thermal Ir ALD on Ir(100) using (MeCp)Ir(COD) followed by H₂O, doses: 10 Pa for 2 s then 100 Pa for 10 s, with 5 s purges, cod: 1,5-cyclooctadiene
functional: a mean-field microkinetic model on rev-vdW-DF2 (worse than guessing on published processes)
remark: this model missed its lab check; the model has no sink for the precursor's carbon, so any that stays limits growth; rests on which adsorbates are assumed to crowd each other; the precursor may go on decomposing, so the real window may end far lower; the film may be impure; near this end, the cycles swing, perhaps falsely, and their mean is taken
T_low of the atomic layer deposition window, scanned from 50 to 400 °C: 275 °C

thermal ALD of Ni on Ni(111) using Ni(acac)2 and H₂O, doses: 10 Pa for 2 s then 100 Pa for 10 s, with 5 s purges, acac: acetylacetonate
functional: a mean-field microkinetic model on optB88-vdW//rev-vdW-DF2 (worse than guessing on published processes)
remark: this model missed its lab check; the model has no sink for the precursor's carbon, so any that stays limits growth
T_low of the atomic layer deposition window, scanned from 50 to 400 °C: 250 °C

thermal ALD of MoSi2 on Mo/Si-terminated tetragonal MoSi2(110) from MoCl4, then SiH3N(CH3)2, doses: 10 Pa for 2 s then 100 Pa for 10 s, with 5 s purges
functional: a mean-field microkinetic model on rev-vdW-DF2 (worse than guessing on published processes)
remark: this model missed its lab check; saturation is unsure, as dense layers rebuild the surface
T_low of the atomic layer deposition window, scanned from 50 to 400 °C: 150 °C
upper edge of the ALD window within the scanned range of 50 to 400 °C: 175 °C